Calculations on Al2AsSb (space group No. 160) with GGA-PBEsol yield a lowest ω_opt(Γ) (< 0 if imaginary) of 56.21 1/cm.
With rVV10, we obtain for IrTe2 (space group P-3m1) a lowest ω_opt(Γ) (< 0 if imaginary) of 111.3 1/cm.
Calculations on IrHf2TaO8 (space group Cmm2) with MACE-MPA-0 (machine-learned potential) yield a lowest ω_opt(Γ) (< 0 if imaginary) of 64.96 1/cm.
With LDA, we obtain for Si6GeSn5 (space group No. 8) a lowest ω_opt(Γ) (< 0 if imaginary) of 28.75 1/cm.
With GGA-PBEsol, we obtain for Al2CTe (space group R3m) a lowest ω_opt(Γ) (< 0 if imaginary) of 108.2 1/cm.
With SevenNet-0 (machine-learned potential), we obtain for NbSiC2 (space group P63mc) a lowest ω_opt(Γ) (< 0 if imaginary) of 70.12 1/cm.
With GGA-PBEsol, we obtain for InSrH3 (space group Pm-3m) (on the lattice of LiSrH3) a lowest ω_opt(Γ) (< 0 if imaginary) of -307.8 1/cm.
Calculations on Ag6SbBi (space group No. 187) with PET-MAD-S 1.6 (machine-learned potential) yield a lowest ω_opt(Γ) (< 0 if imaginary) of -47.33 1/cm.
With r2SCAN+D3(BJ), we obtain for tetragonal BiOBr (space group No. 129) (+1.5% uniaxial strain along [100]) a lowest ω_opt(Γ) (< 0 if imaginary) of 55.49 1/cm.
With SevenNet-l3i5 (machine-learned potential), we obtain for WTi2N3 (space group No. 71) a lowest ω_opt(Γ) (< 0 if imaginary) of -114.2 1/cm.
Calculations on InGa2Al2As5 (space group R3m) with PET-MAD-S 1.6 (machine-learned potential) yield a lowest ω_opt(Γ) (< 0 if imaginary) of 40.17 1/cm.
Calculations on Cu2CN2 (space group I4/mmm) (-2.25% biaxial strain in the (100) plane) with r²SCAN yield a lowest ω_opt(Γ) (< 0 if imaginary) of 41.39 1/cm.
With GGA-PBE, we obtain for brookite TiO2 (space group Pbca) a lowest ω_opt(Γ) (< 0 if imaginary) of 102.9 1/cm.
Calculations on HgCd2SSe2 (space group No. 119) with r²SCAN yield a lowest ω_opt(Γ) (< 0 if imaginary) of 22.95 1/cm.
Calculations on Ba2CuTe3 (space group P-6) with SevenNet-l3i5 (machine-learned potential) yield a lowest ω_opt(Γ) (< 0 if imaginary) of 24.77 1/cm.
With r²SCAN, we obtain for GeHfO4 (space group No. 14) a lowest ω_opt(Γ) (< 0 if imaginary) of 61.73 1/cm.
With GGA-PBEsol, we obtain for Ag5Cl4Br (space group C2/m) a lowest ω_opt(Γ) (< 0 if imaginary) of 32.45 1/cm.
With MACE-MPA-0 (machine-learned potential), we obtain for Pb3Se2Te (space group P-3m1) (-0.75% biaxial strain in the (0001) plane) a lowest ω_opt(Γ) (< 0 if imaginary) of 38.57 1/cm.
Calculations on Mn2Si5 (space group No. 123) with MACE-MPA-0 (machine-learned potential) yield a lowest ω_opt(Γ) (< 0 if imaginary) of 48.80 1/cm.
With PBE+D3(BJ), we obtain for MoWS2Te2 (space group No. 187) (+1.5% shear strain between [11-20] and [0001]) a lowest ω_opt(Γ) (< 0 if imaginary) of 29.41 1/cm.
Calculations on LaTi3B (space group No. 221) with MACE-MPA-0 (machine-learned potential) yield a lowest ω_opt(Γ) (< 0 if imaginary) of -102.5 1/cm.
With GGA-PBEsol, we obtain for linnaeite (Co3S4) (+0.75% biaxial strain in the (001) plane) a lowest ω_opt(Γ) (< 0 if imaginary) of 70.35 1/cm.
With MACE-MPA-0 (machine-learned potential), we obtain for GaRhLi2O4 (space group No. 164) a lowest ω_opt(Γ) (< 0 if imaginary) of -167.4 1/cm.
Calculations on Sr2ZrGeO6 (space group Fm-3m) with GGA-PBEsol yield a lowest ω_opt(Γ) (< 0 if imaginary) of -103.1 1/cm and an average high-frequency dielectric constant of 4.444.